the orthorhombic BeSiN2 (010) surface (film 11.5 angstroms in thickness) was studied in HSE12s, where its valence band maximum below the vacuum level equals 7.29 eV.
Within r2SCAN+rVV10, the As1 Mn1 Mo1 (110) surface (space group F-43m) (film 5.9 angstroms in thickness) (remark: doubtful) is found to have a magnetization M of 0.45 μB/atom.